{"compound": "4H-SiC", "space_group": "P63mc", "system": "Bi on C's site, 4H polytype, hexagonal (h) C site, charge +1, no free-carrier scattering, 1e20 defects/cm³, averaged over directions", "method": "r2SCAN + T-matrix and Boltzmann transport", "remark": "this method missed its lab check on dopants that give free carriers; the defect's scattering is probably a little low", "lattice thermal conductivity κL at 200 K [W/(m K)]": 159, "lattice thermal conductivity κL at 400 K [W/(m K)]": 101, "lattice thermal conductivity κL at 600 K [W/(m K)]": 75.9}
{"compound": "alpha-Al2O3", "space_group": "R-3c", "system": "Y on Al's site, neutral, 1e20 defects/cm³, averaged over directions", "method": "HSE06 (partly with r2SCAN force constants) + T-matrix and Boltzmann transport", "remark": "the same calculation in r2SCAN missed its lab check", "lattice thermal conductivity κL at 200 K [W/(m K)]": 43.2, "lattice thermal conductivity κL at 400 K [W/(m K)]": 20.2, "lattice thermal conductivity κL at 600 K [W/(m K)]": 13.9}